DFT results

| Compound | Symmetry | Case | Method | Result |
|---|---|---|---|---|
| MoNi$_{3}$Si$_{5}$ | #156 | - | PBEsol+DMFT | maximum dynamically screened moment of a d shell in the paramagnetic state 0.192 Bohr magnetons; highest instantaneous on-site magnetic moment of the d electrons 1.777 Bohr magnetons; ratio of the quasiparticle effective mass to the band mass 1.137 |
| IrCo$_{8}$ | #139 | P = 8 GPa | PBEsol+DMFT | maximum dynamically screened moment of a d shell in the paramagnetic state 0.522 Bohr magnetons; highest instantaneous on-site magnetic moment of the d electrons 1.558 Bohr magnetons; ratio of the quasiparticle effective mass to the band mass 1.811 |
| cubic perovskite SrFeO3 | Pm-3m | +1% biaxial strain in the (001) plane | PBEsol+DMFT | maximum dynamically screened moment of a d shell in the paramagnetic state 3.723 Bohr magnetons; highest instantaneous on-site magnetic moment of the d electrons 3.888 Bohr magnetons |
| alpha-Co | #194 | [1$\bar{1}$00] axis strained uniaxially by -2.4% | PBEsol+DMFT | maximum dynamically screened moment of a d shell in the paramagnetic state 0.612 Bohr magnetons; highest instantaneous on-site magnetic moment of the d electrons 1.573 Bohr magnetons; ratio of the quasiparticle effective mass to the band mass 1.969 |